Q: What does DFT (r2SCAN) give for ZnNi$_{2}$Cu$_{3}$ in P6/mmm (cell parameters taken from MgNi$_{2}$Cu$_{3}$)?
A: The average distance from each atom to its closest neighbor is 2.449 Å and the average Zn-site bond length (6 nearest neighbors) is 2.734 Å.

Q: What does DFT (r2SCAN) give for InGa6Sb7 in R3m?
A: The formation energy is -0.22 eV per atom.

Task: estimate the PBEsol+DMFT result for TiHgSe$_{2}$ in R3m (cell parameters taken from ZrHgSe$_{2}$).
Answer: maximum PM-phase persistent d-shell moment 0.050 μB and maximum short-time (τ = 0) d-shell moment 1.457 μB

Q: What does DFT-PBEsol give for TaZnAg in P4/nmm?
A: The atomic volume is 16.0 Å^3/atom.

Q: What does SCAN give for VSiSb in P4/nmm?
A: The DOS within ~0.2 eV of E$_{F}$ is 0.199 states/eV per atom.

Task: estimate the DFT (r2SCAN) result for In$_{4}$AlSb$_{3}$P$_{2}$ in Cm.
Answer: formation energy -0.29 eV per atom

Task: estimate the mBEEF result for Ca2CoPtN in P4/mmm.
Answer: formation energy -0.65 eV per atom

Task: estimate the optB88-vdW result for VPt in P4/mmm (uniaxial strain ε = +2% along [001]).
Answer: lowest ω$_{opt}$(Γ) (< 0 if imaginary) 153.6 cm⁻¹

Q: What does HISS give for Y$_{2}$NiIn in P4/mmm (remark: doubtful)?
A: The Fermi velocity averaged over the Fermi surface is 7.133 10⁵ m/s.

Q: What does DFT (r2SCAN) give for L12 NbRu$_{3}$ in Pm$\bar{3}$m (uniaxial strain ε = -1% along [001])?
A: The DOS within ~0.2 eV of E$_{F}$ is 1.031 states/eV per atom, the Fermi velocity averaged over the Fermi surface is 5.136 10⁵ m/s, the strain energy is 1.106 meV atom⁻¹ and the stress along the uniaxial loading direction (positive for tension) is -2.488 GPa.

Q: What does DFT (r2SCAN) give for BaMgW2O8 in I-4m2?
A: The CBM effective mass is 0.93 m₀.

Q: What does r²SCAN+rVV10 give for ScBiAs$_{2}$Se$_{4}$Te$_{2}$ in Cm?
A: The calculated band gap E$_{g}$ is 0.67 eV.

Q: What does DFT-PBEsol give for CaSnP$_{2}$O$_{8}$ in C2/m?
A: The K$_{0}$ is 73 GPa.

Task: estimate the hybrid DFT (HSE06) result for GdNbO$_{4}$ in I4$_{1}$/amd.
Answer: lowest ω$_{opt}$(Γ) (< 0 if imaginary) 93.06 cm⁻¹

Task: estimate the PBEsol+D3(BJ) result for MgHg$_{2}$BeZn$_{2}$S$_{6}$ in Cm (remark: doubtful: it includes the strain energy of another functional's geometry).
Answer: MgHg$_{2}$Zn$_{3}$S$_{6}$–MgHg$_{2}$Be$_{3}$S$_{6}$ mixing energy (Cm endmembers as reference) 10.12 meV atom⁻¹

Task: estimate the AM05 result for Ti3VC2N2 in R-3m.
Answer: calculated band gap E$_{g}$ 0.00 eV

Task: estimate the TPSS result for AlNb2W3 in P4/mmm.
Answer: DOS within ~0.2 eV of E$_{F}$ 0.711 states/eV per atom

Q: What does DFT (r2SCAN) give for CdHg$_{5}$S$_{2}$Se$_{4}$ in P1 (-0.5% biaxial strain parallel to (001))?
A: The atomic volume is 28.1 Å^3/atom.

Task: estimate the DFT (r2SCAN) result for AgSbO$_{2}$ in C2/c (cell parameters taken from NaSbO$_{2}$).
Answer: calculated minimum direct band gap 1.486 eV

Task: estimate the DFT (r2SCAN) result for CsHgInF$_{6}$ in P312 (remark: without LO-TO splitting).
Answer: highest Γ-point phonon frequency 470 cm⁻¹

Task: estimate the HISS result for Y$_{3}$GeC in Pm$\bar{3}$m.
Answer: DOS within ~0.4 eV of E$_{F}$ 0.368 states/eV per atom and highest phonon frequency at q = 0 for the cell used in the calculation 534.3 cm⁻¹

Q: What does WC give for cubic ReO$_{3}$ (uniaxially strained by +1.5% along [111], zero transverse strain)?
A: The DOS within ~0.2 eV of E$_{F}$ is 0.225 states/eV per atom, the Fermi velocity averaged over the Fermi surface is 8.551 10⁵ m/s, the strain energy is 3.246 meV atom⁻¹ and the stress along the uniaxial loading direction (positive for tension) is 5.080 GPa.

Q: What does DFT (r2SCAN) give for ZnAlPSe in R3m (+2.4% biaxial strain parallel to (0001))?
A: The perpendicular strain ε$_{⊥}$ along the (0001) normal is -1.269 %.

Task: estimate the DFT (r2SCAN) result for Sn$_{2}$Sb$_{2}$Te$_{5}$ in Cm.
Answer: formation energy -0.16 eV per atom